Formula & Symmetry & System & experiment & Method & Remark & E_f [eV per atom] \\
\hline
MnBi2P2I2 & R-3m & - & - & rev-vdW-DF2 & - & -0.19 \\
beta-NaFeO2-type magnesium silicon nitride & - & - & - & DFT-PBEsol & doubtful: it includes the strain energy of another functional's geometry & -1.31 \\
PdPt3GeSi3 & Pm & - & - & DFT-PBEsol & - & -0.66 \\
GaB3SbP3 & R3m & - & - & DFT-PBEsol & - & 0.02 \\
WMoTe4 & Cm & - & - & DFT-PBEsol & doubtful: it includes the strain energy of another functional's geometry & -0.14 \\
TiNbO4 & Imm2 & - & - & DFT-PBEsol & - & -2.81 \\
Bi2Sb2SeTe5 & P2/m & - & - & PBE+D3(BJ) & - & -0.20 \\
RbKTl4Bi2 & R-3m & - & - & PET-OMat-S (machine-learned potential) & - & -0.17 \\
HfTaSi & Fmmm & - & - & MACE-MPA-0 (machine-learned potential) & - & -0.63 \\
Bi5SbSeTe8 & Cm & - & - & PBE+D3(BJ) & - & -0.23 \\
Ta2Se5 & Pmmn & 2D slab, number of layers: 1 & - & PET-OMat-S (machine-learned potential) & doubtful: it includes the strain energy of another functional's geometry & -0.47 \\
CdI2-type magnesium diiodide & - & - & formation enthalpy -364 kJ/mol (trigonal) & PBE+D3(BJ) & - & -1.39 \\
Sn2BiNbO6 & R3 & - & - & SevenNet-0 (machine-learned potential) & doubtful: it includes the strain energy of another functional's geometry & -1.67 \\
TlInSe2 & I4/mcm & - & - & PET-MAD-S 1.6 (machine-learned potential) & - & -0.68 \\
InGaPAs & R3m & - & - & DFT-r2SCAN & doubtful: it includes the strain energy of another functional's geometry & -0.37 \\
TiSnS4 & Imma & - & - & rSCAN & doubtful: it includes the strain energy of another functional's geometry & -0.93 \\
AgGaAsBr & Cc & - & - & SevenNet-0 (machine-learned potential) & - & -0.29 \\
ScAlO3 & R32 & - & - & WC & doubtful: it includes the strain energy of another functional's geometry & -3.28 \\
D022 tantalum trialuminide & I4/mmm & - & formation enthalpy -95.3 kJ/mol (298 K, Knudsen effusion mass spectrometry) & DFT-r2SCAN & - & -0.37 \\
LaPdGa3 & I-4m2 & - & - & DFT-PBE & doubtful: it includes the strain energy of another functional's geometry & -0.67 \\
ReW2MoTe8 & Pm & - & - & r2SCAN+rVV10 & doubtful: it includes the strain energy of another functional's geometry & -0.11 \\
La4Zr3O12 & R-3 & - & - & MACE-MPA-0 (machine-learned potential) & - & -3.58 \\
Sr2TiSnO6 & P4/mmm & - & - & DFT-PBEsol & - & -2.77 \\
ordered SnS1.5Se0.5 & R-3m & - & - & r2SCAN+rVV10 & doubtful: it includes the strain energy of another functional's geometry & -0.54 \\
NbOBrI & C2 & - & - & PBE+D3(BJ) & - & -1.63 \\
B1 scandium(III) nitride & - & - & formation enthalpy -313.8 kJ/mol (cubic, 298 K) & DFT-PBE & - & -1.92 \\
ordered Cd0.2Zn0.8Se & R3m & - & - & vdW-DF-cx & doubtful: it includes the strain energy of another functional's geometry & -0.58 \\
ordered In0.5Al0.5N & I-42d & - & - & DFT-PBEsol & - & -0.74 \\
ScInO3 & R-3 & - & - & SevenNet-l3i5+D3(BJ) (machine-learned potential) & - & -2.61 \\
Ti2SiGeO8 & Immm & - & - & DFT (LDA) & doubtful: it includes the strain energy of another functional's geometry & -2.94 \\
Ga3Sc2AlN6 & P31m & - & - & DFT-PBEsol & - & -1.10 \\
Li2TaNbO6 & R3 & - & - & rSCAN & doubtful: it includes the strain energy of another functional's geometry & -2.88 \\